DFT results

formula	system	functional	remark	result
hydroxylated α-Al2O3(0001), with 15.3 bridging OH per nm²	Al atom (in C3H8AlO2; bonded to 2 O, and to 3 O of the surface) of the adsorbed product of the step O-AlMe(OiPr)* + H2O → O-Al(OH)(OiPr)* + CH4 (earlier: AlMe2(OiPr) monomer binds at O-H and loses Me as CH4), coverage 0.73 per nm²	r2SCAN ΔSCF on r2SCAN+rVV10 geometries	not checked against measurements; the product may have lower forms	initial-state part of the Al 2p3/2 shift (relative to Al bonded to O and 2 C in gaseous AlMe2(OiPr)) -0.80 eV
hexagonal La2O3(0001) hydroxylated to 10.0 OH groups/nm²	Al atom (in C2H5Al; bonded to C, and to 3 O of the surface) of the adsorbed product of the step O-H* + O-AlEt2* → (O)2AlEt* + C2H6 (earlier: AlEt3 monomer binds at O-H and loses Et as C2H6), surface coverage 0.83 nm⁻²	r2SCAN ΔSCF on r2SCAN+rVV10 geometries	not checked against measurements; one of several forms of this termination; the surface is metastable, as it has a lower form; the product may have lower forms	initial-state part of the Al 2p3/2 shift (relative to Al bonded to 3 C in gaseous AlEt3) -1.72 eV